DFT results

When F on O's site next to P on Si's site in Si2N2O (Cmc21) (charge -1, spin 1/2, about C1 symmetry, nucleus: Si with 1 O at 1.62 Å, 3 N at 1.71 to 1.74 Å and 1 P at 2.49 Å, 2.49 Å from the atom with the most spin) is calculated with PBEsol on HSE06 geometries (remark: this charge is never the stable one; the isotropic part lacks core polarization), the ²⁹Si isotropic hyperfine coupling constant is -3.38 MHz and the anisotropic ²⁹Si hyperfine constant b (A∥ = a + 2b) is -7.08 MHz. We ran r2SCAN on HSE06 geometries on B incorporated on the C sublattice adjacent to a C vacancy defect (B_C–Vac_C) in beta-SiC (3C polytype, charge 0, spin 1/2, about Cs symmetry, nucleus: Si with 3 C at 1.87 to 1.92 Å, with the most spin) (remark: the isotropic part lacks core polarization) and found that its ²⁹Si isotropic hyperfine coupling constant is -177 MHz and its anisotropic ²⁹Si hyperfine constant b (A∥ = a + 2b) is -20.6 MHz. We ran DD-PBE0 on HSE06 geometries on Ca incorporated on the Al sublattice adjacent to Si incorporated on the Al sublattice (Ca_Al–Si_Al) in alpha-Al2O3 (charge -1, spin 1/2, about C1 symmetry, nucleus: Si with 3 O at 1.67 to 1.75 Å, part of the defect and with the most spin) (remark: this charge is never the stable one; the isotropic part lacks core polarization) and found that its ²⁹Si isotropic hyperfine coupling constant is -2530 MHz and its anisotropic ²⁹Si hyperfine constant b (A∥ = a + 2b) is -49.6 MHz. We ran PBEsol on HSE06 geometries on Si on Ge's site next to Y on Ge's site in alpha-quartz GeO2 (P3121) (charge 0, spin 1/2, about C1 symmetry, nucleus: Si with 4 O at 1.58 to 1.64 Å, part of the defect, 3.66 Å from the atom with the most spin) (remark: a lower, rearranged state exists; the isotropic part lacks core polarization) and found that its ²⁹Si isotropic hyperfine coupling constant is 1.87 MHz and its anisotropic ²⁹Si hyperfine constant b (A∥ = a + 2b) is -0.26 MHz. When Au on a lattice site adjacent to a Mn interstitial (Au_Si–Mn_i) in Si-I (charge +1, spin 3/2, about C3v symmetry, nucleus: Si with 4 Si at 2.33 to 2.36 Å, 6.01 Å from the atom with the most spin, mean of 3 alike) is calculated with HSE06 (remark: may be spin-contaminated; sensitive to the k-mesh; the isotropic part lacks core polarization), the ²⁹Si isotropic hyperfine coupling constant is 3.49 MHz and the anisotropic ²⁹Si hyperfine constant b (A∥ = a + 2b) is 1.08 MHz. When Ir incorporated on the Si sublattice (Ir_Si) in zinc blende SiGe (an ordered alloy, charge 0, spin 1/2, about C3v symmetry, nucleus: Si with 4 Ge at 2.40 Å, 7.93 Å from the atom with the most spin, mean of 3 alike) is calculated with DD-PBE0 on HSE06 geometries (remark: rough, as it's sensitive to the k-mesh; the isotropic part lacks core polarization), the ²⁹Si isotropic hyperfine coupling constant is -4.64 MHz and the anisotropic ²⁹Si hyperfine constant b (A∥ = a + 2b) is -1.13 MHz. We ran PBEsol on HSE06 geometries on B incorporated on the Si sublattice adjacent to Hf incorporated on the Si sublattice (B_Si–Hf_Si) in β-Si3N4 (charge 0, spin 1/2, about Cs symmetry, nucleus: Si with 4 N at 1.73 to 1.76 Å, 3.2 Å from the atom with the most spin, mean of 2 alike) (remark: the isotropic part lacks core polarization) and found that its ²⁹Si isotropic hyperfine coupling constant is 5.11 MHz and its anisotropic ²⁹Si hyperfine constant b (A∥ = a + 2b) is -0.48 MHz. When Mo on In's site next to Si on In's site in bixbyite In2O3 (Ia-3) (charge +2, spin 1, on the In site with 6 O at a mean 2.19 Å and the In site with 6 O at a mean 2.19 Å, about C1 symmetry, nucleus: Si with 4 O at 1.68 to 1.70 Å, part of the defect, 3.38 Å from the atom with the most spin) is calculated with HSE06 (remark: the isotropic part lacks core polarization), the ²⁹Si isotropic hyperfine coupling constant is -2.33 MHz and the anisotropic ²⁹Si hyperfine constant b (A∥ = a + 2b) is -0.43 MHz. We ran r2SCAN on HSE06 geometries on B on Si's site next to interstitial Li in α-quartz SiO2 (P3221) (charge +1, spin 1/2, about C1 symmetry, nucleus: Si with 4 O at 1.60 to 1.63 Å, 3.45 Å from the atom with the most spin) (remark: the isotropic part lacks core polarization) and found that its ²⁹Si isotropic hyperfine coupling constant is 2.97 MHz and its anisotropic ²⁹Si hyperfine constant b (A∥ = a + 2b) is -0.47 MHz. We ran HSE06 on B incorporated on the Si sublattice adjacent to an O vacancy defect (B_Si–Vac_O) in zircon-type HfSiO4 (charge +2, spin 1/2, about Cs symmetry, nucleus: Si with 4 O at 1.62 to 1.63 Å, 3.34 Å from the atom with the most spin, mean of 2 alike) (remark: the isotropic part lacks core polarization) and found that its ²⁹Si isotropic hyperfine coupling constant is 2.40 MHz and its anisotropic ²⁹Si hyperfine constant b (A∥ = a + 2b) is -0.34 MHz. When La incorporated on the Zr sublattice adjacent to N incorporated on the O sublattice (La_Zr–N_O) in zircon (ZrSiO4) (charge +1, spin 1/2, about C1 symmetry, nucleus: Si with 3 O at 1.59 to 1.60 Å and 1 N at 1.81 Å, 1.81 Å from the atom with the most spin) is calculated with r2SCAN on HSE06 geometries (remark: a lower, rearranged state exists; the isotropic part lacks core polarization), the ²⁹Si isotropic hyperfine coupling constant is 4.95 MHz and the anisotropic ²⁹Si hyperfine constant b (A∥ = a + 2b) is -2.73 MHz. We ran PBEsol on HSE06 geometries on O incorporated on the N sublattice adjacent to Si incorporated on the B sublattice (O_N–Si_B) in h-BN (No. 194) (at the measured lattice, charge -1, spin 1/2, about C1 symmetry, nucleus: Si with 2 N at 1.76 to 1.78 Å, part of the defect and with the most spin) (remark: this charge is never the stable one; the isotropic part lacks core polarization) and found that its ²⁹Si isotropic hyperfine coupling constant is -192 MHz and its anisotropic ²⁹Si hyperfine constant b (A∥ = a + 2b) is -62.1 MHz.